Simulation summary

formula & symmetry & case & functional & remark & result \\
\hline
near-interfacial V_O in model 2 of an amorphous SiO2/InGaZnO4 bilayer, both layers amorphous & - & 0.5 Å into the amorphous InGaZnO4 from interface 2, total charge 0, reaction: among the atoms of the O vacancy + H2, a step that breaks In-Si, Zn-O and H-H and forms In-O, In-O, In-O, In-H, Zn-O, Zn-O and Si-H & RPBE & one path at one site in one model; not checked against measurements & reaction energy (final less initial state) -0.89 eV \\
polar o-HfO2 with 3.12% of the cations replaced by Sr and 1.56% of the O sites left vacant as compensation & - & stress-free, one quasi-random Hf31SrO63 cell, single domain, axis 1 the long one and 3 along the polarization as counted from fluorite & DFT (r2SCAN) & not checked against measurements & elastic constant C44 93 GPa; elastic constant C55 84 GPa; elastic constant C66 122 GPa \\
amorphous phase of InGaZnO4 (3 K/ps quench) & - & O atom (bonded to 1 In, 1 Ga and 2 Zn; 2.92 Å from the defect) at an O vacancy (charge +2; the missing O was bonded to 1 In, 1 Ga and 2 Zn; nearest metals Zn at 2.1 Å, Zn at 2.2 Å, Ga at 2.2 Å, In at 2.3 Å and Ga at 2.9 Å) & HSE06 on r2SCAN geometries & such values missed their lab check; a learned potential made the glass & quadrupole coupling C_Q of ¹⁷O 2.99 MHz \\
Si2N2O & Cmc21 & P on Si's site, charge -2, spin 1/2, about C1 symmetry, nucleus: P with 1 O at 1.63 Å and 1 N at 1.76 Å, part of the defect and with the most spin & PBEsol on HSE06 geometries & this charge is never the stable one; the isotropic part lacks core polarization; in a test radical the isotropic part was over 25% off the all-electron value & isotropic ³¹P hyperfine coupling a 202 MHz; axial ³¹P hyperfine coupling b (A∥ = a + 2b) 275 MHz \\
CH3NC adsorbed on the Mo(321) surface & - & - & rev-vdW-DF2 & this method missed its lab check & formation energy (against CH4(g), NH3(g) and H2(g)) 1.07 eV \\
MeCHO adsorbed on amorphous Al2O3 with 7.2 OH per nm² & - & coverage 0.90 per nm², intact & r2SCAN+rVV10 & not checked against measurements; one small patch, and a learned potential made the glass; the surface is metastable, as it has a lower form; at best metastable, as a reacted form is lower in r2SCAN+rVV10 & adsorption energy (negative if bound) -1.08 eV \\
bare (010) face of beta-phase Ga2O3 & - & reaction Ga* + 3 HCl(g) + 2 CO(g) → Ga vacancy holding 3 H + GaCl3(CO)2(g) at a top Ga atom (originally bonded to 3 O), 1.37 nm² cell & r2SCAN+rVV10 & not checked against measurements; the surface is metastable, as it has a lower form & overall reaction energy per atom removed -4.53 eV \\
the reaction BCl3* → BCl2* + Cl* on W(110) & - & - & rev-vdW-DF2 & - & Cl-B distance in the transition state (breaking bond) 2.22 Å; magnitude of the transition state's imaginary frequency (rigid slab) 262 cm-1; net Bader charge on the adsorbate in the transition state -1.00 e; zero-point correction to the forward barrier -0.03 eV \\
Ge(100)(2×1) with 0.5 ML OH and 0.5 ML H paired on each dimer, with OH confined to one side of the row & - & Cl atom (in ClMoO2; bonded to Mo) of the adsorbed product of the step O-H* + MoO2Cl2 → O-MoO2Cl* + HCl, coverage 0.78 per nm² & PBEsol ΔSCF on r2SCAN+rVV10 geometries & not checked against measurements; the product may have lower forms; less sure, as electrons probably drifted into a level that the hole pulls down & core-level Cl 2p3/2 binding-energy shift (relative to Cl bonded to Mo in gaseous MoO2Cl2) -2.80 eV \\
monoclinic HfO2 & P21/c & P on Hf's site, net spin 1 μB at charge 0 and 0 μB at charge -1 & hybrid DFT (HSE06) & one charge is never the lowest (negative U); such values missed their lab check & emission width at 0 K (electron capture at charge 0) 0.63 eV \\
formation of Al(N(CH3)2)3I* and Cu* from Al(N(CH3)2)3* and CuI* on the Al-terminated (001) facet of θ-phase CuAl2 & - & - & rev-vdW-DF2 & the saddle is only one stage's, and another may be higher; DFT didn't follow the whole path & Cu-I distance in the transition state (breaking bond) 2.52 Å; Al-I distance in the transition state (forming bond) 3.38 Å; magnitude of the transition state's imaginary frequency (rigid slab) 81 cm-1; net Bader charge on the adsorbate in the transition state -1.91 e; zero-point correction to the forward barrier 0.00 eV \\
polar o-ZrO2 with 6.25% of the cations replaced by La and 1.56% of the O sites left vacant as compensation & - & (001) film at -3% biaxial strain, one quasi-random Zr30La2O63 cell & DFT (r2SCAN) & not checked against measurements & mean static permittivity (at fixed strain) 24.9; static permittivity normal to the film (at fixed strain) 28.9; mean optical permittivity 5.02; static permittivity along the long axis a (at fixed strain) 21.1; static permittivity along b (at fixed strain) 24.6; static permittivity along the polar axis c (at fixed strain) 28.9 \\
unpassivated MgO(100) surface & - & reaction Mg* + H(Me2amd)(g) → Mg(Me2amd)* + H* (on O) (Me2amd = N,N'-dimethylacetamidinate) at a top Mg atom (originally bonded to 5 O), 1.41 nm² cell & RPBE//r2SCAN+rVV10 & not checked against measurements; a state may be metastable & reaction energy of the ligand's uptake 0.27 eV \\
(Al, Sb) co-doped rutile TiO2 with 2 Al and 2 Sb on Ti sites in 8 formula units & - & lowest arrangement found, stress-free, space group Cmmm, the ideal rutile cell's axes a ≤ b, single domain at 0 K and fixed strain & r2SCAN+rVV10 with PBEsol's Born charges and ε∞ & this method missed its lab check; undoped rutile TiO2 comes out much too soft & mean static permittivity 38.3; static permittivity along a 22.8; static permittivity along b 22.8; static permittivity along c 69.1 \\
Si2 W1 & I4/mmm & solute Co atoms, rich limits set by the pure elements or spontaneous vacancies, ignoring other compounds & optB86b-vdW on r2SCAN geometries & not checked against measurements; may not be converged with the cell's size; the lone guest isn't fully relaxed; this route is in doubt & equilibrium activation energy of diffusion as an interstitial, from its most stable site (W-rich) 4.21 eV; equilibrium activation energy of diffusion as an interstitial, from its most stable site (Si-rich) 5.01 eV \\
the gas-phase reaction RuCp2 + NH3 → RuCp(NH2) + CpH & - & - & PBE0-D3(BJ) & - & magnitude of the transition state's imaginary frequency 932 cm-1; N-H distance in the transition state (breaking bond) 1.476 Å; Ru-C distance in the transition state (breaking bond) 2.962 Å; C-H distance in the transition state (forming bond) 1.250 Å; Ru-N distance in the transition state (forming bond) 2.067 Å \\